We ran vdW-DF on the (1 0 0) face of CaNi₂In₂ (space group I4/mmm) (t_film = 4.3 Å) and found that its electronic density of states near the Fermi level (within about 0.2 eV) is 0.702 states/eV per atom.